DFT results

PBEsol predicts that Al3P2As (space group #156) has a bulk elastic modulus of 82 GPa.